Task: estimate the B2GP-PLYP-D3(BJ)//ωB97X-D3(BJ) result for the gas-phase dissociative electron attachment e⁻ + AsH(CF3) → As(CF3)⁻ + H (remark: not checked against measurements).
Answer: thermodynamic threshold (T = 0 K) 1.16 eV

Task: estimate the B3LYP-D4/C-PCM with no outer waters result for [Ir(NH3)6]³⁺(aq) (octahedrally coordinated, singlet spin state).
Answer: N-H bond distance (most positive H) 1.025 Å, zero-point vibrational energy 629.1 kJ mol⁻¹, harmonic νs(Ir–L) 518 1/cm and co-ordination number of the iridium centre 6

Q: What does r2SCAN meta-GGA give for a nearest-neighbor Ge_Ga–V_Ga pair in wurtzite gallium(III) nitride (charge -2, atom: N with 1 Ge at 1.79 Å and 2 Ga at 1.88 Å, 1.8 Å from the defect)?
A: The N Bader charge q (ground state) is -1.58 e and the defect-induced change in the Bader charge on nitrogen is 0.03 e.

Task: estimate the r²SCAN+rVV10 result for a T-phase (P42/nmc) ZrO2 (001) film with 6 layers of metal ions and vacuum on both sides (orientation referred to a 3.6 Å × 3.6 Å × 5.2 Å cell, in-plane strain εxx = εyy = +1.5%, uncovered faces) (remark: the same calculation in HSE06 missed its lab check; it may have no barrier to the lower form; only metastable; the k-mesh can miss a band edge).
Answer: bulk-referenced ionization potential (average of the two surfaces) 7.85 eV

Q: What does DFT-LDA give for Er-substituted polar orthorhombic Hf0.5Zr0.5O2 with Er on 18.8% of cation sites and 4.69% of the O sites vacant to compensate it (no applied stress, random alloy modelled by one Hf13Zr13Er6O61 SQS, single-domain, axis convention: 1 the longest axis, 3 parallel to P on the fluorite-referenced branch) (remark: not checked against measurements; the polar phase is strongly distorted; a more distorted form of the stress-free polar phase is lower; functionals disagree widely)?
A: The piezoelectric tensor component d33 is -1.4 pm/V and the effective piezoelectric coefficient d33,f of a clamped film along c is 0.62 pm/V.

Q: What does RPBE//rev-vdW-DF2 give for the reaction RhCl(CO)2* + BH2* → Rh(CO)2* + BH2Cl* on Rh(211) (remark: this method puts whole depositions too far uphill)?
A: The ΔE_rxn (species adsorbed separately) is 0.08 eV.

Q: What does r²SCAN+rVV10 give for SrTiO3 (perovskite) ((110) epilayer with 0% biaxial strain, sp. gr. R3c) (remark: not checked against measurements; its symmetry isn't settled)?
A: The energy of the strained cell relative to the stress-free cell is 0.0 meV per formula unit and the mean in-plane stress (positive for tension) is -0.1 GPa.

Task: estimate the rev-vdW-DF2 result for the reaction CH2C(CH2)N* → CH2CN* + CH2* on Ni-terminated δ-Ni2Si(100) (axes b < a < c) (remark: not checked against measurements).
Answer: ΔE_rxn (species adsorbed separately) 0.53 eV

Q: What does transition-state theory on rev-vdW-DF2//r²SCAN+rVV10 (no better than guessing on published processes) give for the initial uptake of (benzene)(1,3-cyclohexadiene)ruthenium after the inhibitor acetylacetone (enol) (100 Pa; a full layer wherever it stays) on clean TiN(100) versus NH2/NH-terminated amorphous Si3N4 (4.3 and 4.3 nm⁻², respectively) (precursor partial pressure 10 Pa) (remark: this method missed its lab check on sticking probabilities; first steps on ideal surfaces, not a film's selectivity; one patch of a glass that a learned potential made; the limits are for a further step that takes 1 s or no time; the slab has a lower form; this approach missed its lab check on selectivity; uptake on Si3N4 may be too low; uptake on TiN(100) may be too low)?
A: The lower-bound estimate of the decadic logarithm of the uptake-rate ratio of TiN(100) to Si3N4 at 150 °C is -49.1, the lower-bound estimate of the decadic logarithm of the uptake-rate ratio of TiN(100) to Si3N4 at 250 °C is -39.8, the lower-bound estimate of the decadic logarithm of the uptake-rate ratio of TiN(100) to Si3N4 at 350 °C is -33.5, the upper bound on log10(r_TiN(100)/r_Si3N4) at 150 °C is -43.4, the upper bound on log10(r_TiN(100)/r_Si3N4) at 250 °C is -32.3 and the upper bound on log10(r_TiN(100)/r_Si3N4) at 350 °C is -26.0.

Q: What does r²SCAN ΔSCF give for a Zn atom (with a share of the trapped electrons; neighbours O at 1.89, 1.98 and 2.00 Å; nearest metal In at 2.68 Å; 2.27 Å from the defect) at an O vacancy holding one H (charge -1; as H on metal; the missing O was bonded to 1 In, 1 Ga and 2 Zn; nearest metals Ga at 2.0 Å, In at 2.1 Å, Zn at 2.3 Å, Zn at 2.4 Å and In at 3.6 Å) in non-crystalline InGaZnO4 (remark: not checked against measurements; a learned potential made the glass; it may ionize in a larger cell; metals trap two of the electrons, and in HSE06 such forms are almost never as stable as charge +1; without the cell's charged background, about 0.2 eV higher per unit of positive charge)?
A: The Zn 2p core-level binding energy shift relative to the Zn average in the defect-free film is -0.49 eV.

Task: estimate the DFT (PBEsol) result for Pca2_1 ZrO2:(Y,Si) with 12.5% Y and 6.25% Si on the cation sublattice and 3.12% charge-compensating V_O on the O sublattice (stress-free, single Zr26Y4Si2O62 special quasirandom structure, collective polarization reversal through the Pbcm intermediate with oxygen crossing the cation planes) (remark: not checked against measurements).
Answer: polarisation switching barrier 160.6 meV per formula unit, energy of the switched state relative to the initial state, with the dopant sites unchanged 32.4 meV per formula unit and c-axis spontaneous polarization, half the polarization change on switching 76.7 μC/cm2

Task: estimate the r2SCAN meta-GGA result for O-site F in amorphous In-Zn mixed oxide ([In]:[Zn] = 1:3) (charge state +1, fluoride ion, F–Zn bond lengths 2.02, 2.08 and 2.08 Å) (remark: a learned potential made the glass).
Answer: highest local vibrational mode frequency of the defect (harmonic, frozen host) 346 1/cm and atoms-in-molecules (AIM) charge on that fluorine atom -0.79 e

Q: What does harmonic transition-state theory on r²SCAN+rVV10//rev-vdW-DF2 give for dissociation of adsorbed Ta(C2H5)Cl4 into Ta(C2H4)Cl4* and H* on Al-terminated Al3Ta(110) (remark: the same calculation in rev-vdW-DF2 missed its lab check on barriers; the barrier may be too low, as DFT didn't follow the whole path)?
A: The log10 kf(200 °C) in s⁻¹ is 4.8, the log10 kf(300 °C) in s⁻¹ is 6.1, the log10 kf(400 °C) in s⁻¹ is 7.1 and the log10 of the backward rate constant in site⁻¹ s⁻¹ at 300 °C and unit coverages is 9.4.

Task: estimate the HSE06 hybrid DFT result for interstitial S (S_i) diffusion in β-gallium(III) oxide in #12 (path: the lowest for long-range travel along one line, charge +2) (remark: a rival form or path lies close; not checked against measurements).
Answer: lowest principal component of the activation elastic dipole tensor, transition state minus the orientation average of the ground state (positive if the crystal expands) -14.7 eV, middle eigenvalue of ΔP = P_saddle − ⟨P_ground state⟩, with ⟨ ⟩ the average over orientations (positive for lattice expansion) -1.7 eV and ΔP_max, largest principal elastic dipole of the transition state after subtracting the orientation-averaged ground-state dipole (positive for dilatation of the crystal) 3.8 eV

Q: What does r²SCAN+rVV10 give for monoclinic P21/c Hf0.5Zr0.5O2 doped with 3.12% Ti on the cation sites (σ = 0, single SQS configuration, Zr16Hf15TiO64)?
A: The effective coordination of Ti atoms is 5.8, the d_mean(Ti), bond length is 2.016 Å, the effective coordination of Hf atoms is 6.8, the d_mean(Hf), bond length is 2.128 Å, the effective coordination of Zr atoms is 6.7 and the d_mean(Zr), bond length is 2.139 Å.

Task: estimate the r2SCAN meta-GGA result for the Ti_i defect in YAG (yttrium aluminum garnet) (remark: this charge state isn't settled).
Answer: titanium Bader net charge at a total defect charge of -2 1.27 e

Q: What does r²SCAN+rVV10 give for the etch step (*Ge)GeF3 + HF(g) + HF(g) → *GeH + GeF4(g) + HF(g) (HF breaking the last Ge-Ge back bond, with a second HF as the proton's relay; once the site has reacted with 2 HF) on dimerized Ge(100)-(2×1) with one terminal Ge-H bond per dimer atom (A_cell = 1.28 nm²) (remark: this method missed its lab check on barriers; a barrierless path may exist; other bonds change too; the products lie above the transition state; the saddle covers only part of the step)?
A: The activation energy Ea with respect to the adsorbed reactant state is 1.62 eV and the transition-state energy minus the sum of the isolated reactant energies is 0.78 eV.

Task: estimate the ωB97X-D3(BJ) result for gaseous Cu(acac)(CNMe)⁺ (doublet, cation of: (acetylacetonato)(methyl isocyanide)copper).
Answer: zero point energy (ZPE) 4.412 eV

Q: What does rev-vdW-DF2 give for MoOF2 adsorbed on Mo(110) precovered with 10.7 O per nm² (1.12 nm² cell) (remark: the layer rearranges into a higher form than its reference, and a lower one may exist; an adsorbed state may be short-lived; the layer has a lower arrangement that the search missed)?
A: The net Bader charge of the adsorbate is -0.72 e, the work-function difference between the surface with and without the adsorbate is 0.44 eV and the largest harmonic frequency of the adsorbed species is 663 1/cm.

Task: estimate the harmonic transition-state theory on r²SCAN+rVV10//rev-vdW-DF2 result for Al(CH3CH(CH2)CH3)F2* → Al(CH3CH(CH2)CH3)F* + F* on the Al/Ir-terminated IrAl(110) surface (remark: the same calculation in rev-vdW-DF2 missed its lab check on barriers).
Answer: log10 kf(200 °C) in s⁻¹ 4.1, log10 kf(300 °C) in s⁻¹ 5.7, log10 kf(400 °C) in s⁻¹ 6.8, log10 of the backward rate constant in site⁻¹ s⁻¹ at 300 °C and unit coverages 11.8 and base-10 logarithm of the reactive sticking coefficient at 300 °C 0.0

Task: estimate the CCSD(T)//ωB97X-D3(BJ) result for dissociative electron ionisation of isolated BCl2(NH2) (products: BCl2, NH2⁺, 2 e⁻) (remark: not checked against measurements).
Answer: thermodynamic threshold (T = 0 K) 16.88 eV

Task: estimate the PBEsol + Landauer transport result for the Σ7 (321)[-111] symmetric tilt grain boundary in rock-salt TiC (remark: the same calculation in r2SCAN missed its lab check on pure metals' clean boundaries).
Answer: specific resistance 17.5 fΩ m², mean electron reflection probability 85.0 % and areal Landauer conductance 0.04849 ×10¹⁵ S/m²

Q: What does DD-PBE0 give for F_O in amorphous In-Ga-Zn-O (In:Ga:Zn = 2:2:1) (O site originally coordinated by three In at 2.05, 2.07 and 2.14 Å, Fermi level at the CBM, relative to ½F2 and ½O2) (remark: a learned potential made the glass; not checked against measurements; one site in one model)?
A: The E_form, charge state +1 is -0.65 eV.

Task: estimate the ωB97X-D3(BJ) result for the gas-phase reaction Hf(CH3)2Cp2 + HOSiH2OSiH2OH → Hf(OSiH2OSiH2OH)(CH3)2Cp + CpH (second reactant: a molecular model of a pair of neighbouring silanols; surface modeled: silica) (remark: the new group bends back onto the metal, which a surface may not allow).
Answer: Hf-O distance (new bond, first product) 2.00 Å, Mayer bond index for the Hf-O bond formed in the first product 0.86 and q_Hf (Hirshfeld, product 1) 0.65 e

Q: What does ωB97M(2) with measured sublimation enthalpies and rev-vdW-DF2's formation energy of the solid give for the reaction 9/2 [Cu(Me-amd)]2(g) + 13 Al(CH3)3(g) → Cu9Al4(s) + 9 Al(Me-amd)(CH3)2(g) + 21 CH3(g) (Me-amd: N,N'-dimethylacetamidinate) (remark: the same calculation in ωB97M-V missed its lab check)?
A: The reaction enthalpy ΔH at T = 298 K is 19.01 eV.

Q: What does PBE0-D3(BJ)//ωB97X-D3(BJ) give for the gas-phase ion-pair formation e⁻ + PtCp(OH) → PtCp⁺ + OH⁻ + e⁻ (remark: not checked against measurements; a ground state's spin is unsure)?
A: The thermodynamic threshold (T = 0 K) is 9.24 eV.

Q: What does DFT (PBEsol) give for the close-packed ledges of alternating A and B character on the (0001) surface plane of cobalt in #194 (average of the two alternating single-layer steps on the unreconstructed stepped (01-18) surface with 8.5 Å wide terraces)?
A: The step relaxation energy per period (unrelaxed minus relaxed) is 38 meV, the total coordination deficit per step period relative to the terraces (r_cut = 2.92 Å) is 2, the period along the step edge is 2.45 Å and the ledge height is 1.98 Å.

Task: estimate the r2SCAN meta-GGA result for the Zn_i defect in AlN2Ti in #141 (ordered phase of the alloy) (remark: not checked against measurements).
Answer: solution energy of Zn relative to bulk Zn 9.72 eV

Q: What does optB88-vdW//rev-vdW-DF2 give for CHCHCHCHC adsorbed on Ru(0001) (remark: the same calculation in rev-vdW-DF2 missed its lab check)?
A: The formation energy (reference species: CH4(g), H2(g)) is 3.80 eV.

Task: estimate the a collision-limit estimate on PBE0-D3(BJ) result for the gas-phase reaction WCl5(OiPr) → WCl5 + OiPr (remark: not checked against measurements; spin-orbit coupling is treated only roughly).
Answer: maximum possible log10 k∞ at 200 °C, k∞ in s⁻¹ -10.7, maximum possible log10 k∞ at 300 °C, k∞ in s⁻¹ -5.5 and maximum possible log10 k∞ at 400 °C, k∞ in s⁻¹ -1.8

Task: estimate the ωB97M(2)//PBE0-D3(BJ) result for the gas-phase reaction PH2(NMe2) → PH3 + MeN=CH2 (remark: not checked against measurements).
Answer: enthalpy of reaction at 298 K 79.8 kJ mol⁻¹

Task: estimate the ωB97M-V/SMD//B3LYP-D4 result for the aqueous-phase hydrolysis of the In-Sb linkage by H3O⁺ in the InCl2(H2O)-SbH2 cluster representing InSb (hydrolytic pathway, 1 M etchant, 3 added explicit waters) (remark: this method missed its lab check; the change with temperature is unreliable; the metal has fewer neighbors than in many solids, so may react far more easily than its film; the metal may hold too few waters; ωB97M-V's barriers on metals are below measured ones).
Answer: free energy of activation ΔG_act (80 °C, max. rise from reactants or any prior minimum) 120.2 kJ mol⁻¹, log₁₀(k_TST/s⁻¹) per bond (80 °C, [etchant] = 1 M) -4.9, free energy of activation ΔG_act (160 °C, max. rise from reactants or any prior minimum) 136.7 kJ mol⁻¹ and log₁₀(k_TST/s⁻¹) per bond (160 °C, [etchant] = 1 M) -3.5